An O atom (bonded to 1 Ga and 3 Zn; 3.57 Å from the defect) at an O vacancy holding one H (charge +1; as H on metal; the missing O was bonded to 1 In, 1 Ga and 1 Zn; nearest metals Zn at 1.9 Å, In at 2.1 Å, Ga at 2.7 Å, Zn at 3.4 Å and Zn at 3.4 Å) in low-density a-InGaZnO4 model with ρ = 5.53 g·cm⁻³ was studied in r²SCAN (remark: such values missed their lab check; a learned potential made the glass; includes a lasting rearrangement of the glass), where its oxygen-17 quadrupolar coupling C_Q equals 1.88 MHz and its asymmetry ηQ of the quadrupole coupling tensor equals 0.43.